First-principles data

Within HSE06, Ba4PtP [P2/m] (+1% biaxial strain in the (010) plane) is found to have a calculated electronic band gap of 0.00 eV.
LiVS$_{3}$ [Cm] was studied in r²SCANh, where its calculated electronic band gap equals 1.68 eV.
Within HISS, NiO$_{2}$F$_{2}$ [P$\bar{1}$] (+2.4% uniaxial deformation along [010], cell otherwise fixed) is found to have a calculated electronic band gap of 2.60 eV.
CuAl7 [Pmmm] was studied in r2SCAN, where its calculated electronic band gap equals 0.00 eV.
Within r2SCAN, NaLiRaSnSe$_{4}$ [I$\bar{4}$] (+3.6% uniaxial strain parallel to [001]) is found to have a calculated electronic band gap of 2.41 eV.
N$_{2}$S$_{3}$O$_{2}$ [C2/c] (at 8 gigapascals) was studied in HSE06+D3(BJ), where its calculated electronic band gap equals 1.76 eV.
Within DSH, MgZnTe2 [R3m] is found to have a calculated electronic band gap of 2.67 eV.
AgCuCdSiSe$_{4}$ [I$\bar{4}$] was studied in HSE06, where its calculated electronic band gap equals 1.40 eV.
Within PBEsol, Tl$_{2}$Au$_{4}$SbBi [Fmmm] is found to have a calculated electronic band gap of 0.00 eV.
BaCuAlSi$_{2}$ [I$\bar{4}$m2] (+0.8% uniaxial strain parallel to [001]) was studied in N12-SX, where its calculated electronic band gap equals 0.00 eV.
Within mBEEF, Ba2AgAu4As3 [P-4m2] is found to have a calculated electronic band gap of 0.00 eV.
Li$_{2}$TlSb [Fm$\bar{3}$m] was studied in r²SCANh, where its calculated electronic band gap equals 0.82 eV.
Within TASK, Sn$_{2}$Ge$_{2}$Se$_{3}$Te [Pm] (+4.5% uniaxial strain parallel to [010]) is found to have a calculated electronic band gap of 1.14 eV.
Within HSE12s, Zr$_{2}$SnS$_{5}$Se [P3m1] (at 1 gigapascals) is found to have a calculated electronic band gap of 1.14 eV.
Ag$_{7}$In [Fm$\bar{3}$m] was studied in HSEsol+SOC, where its calculated electronic band gap equals 0.00 eV.
BaTi2N3 [Immm] (on the lattice of CaTi2N3) was studied in HSE06, where its calculated electronic band gap equals 0.00 eV.
Zr2PdSb3 [P-4m2] (+3% biaxial strain in the (001) plane, other dimensions held) was studied in PBEsol, where its calculated electronic band gap equals 0.00 eV.
CaCu$_{2}$As$_{2}$ [I4/mmm] was studied in LDA, where its calculated electronic band gap equals 0.00 eV.
MgSnTe [F-43m] (on the lattice of MgPtTe) was studied in HSE06, where its calculated electronic band gap equals 0.00 eV.
Nb$_{10}$SnPb [C2/m] was studied in HSEsol, where its calculated electronic band gap equals 0.00 eV.
Within DSH, Fr$_{3}$CsBr$_{4}$Cl$_{4}$ [Amm2] is found to have a calculated electronic band gap of 5.50 eV.
Within HSE12, B1 CdSe (remark: doubtful) is found to have a calculated electronic band gap of 0.82 eV. In experiments on CdSe (hexagonal, point group 6mm), the band gap is 1.67 eV (single crystal, 298 K, direct).
InAl3Sb4 [P3m1] was studied in rev-vdW-DF2, where its calculated electronic band gap equals 0.53 eV.
Within evGW0@r²SCAN, Ca$_{2}$PF [Pmmn] (+2% (001) biaxial strain) is found to have a calculated electronic band gap of 2.76 eV.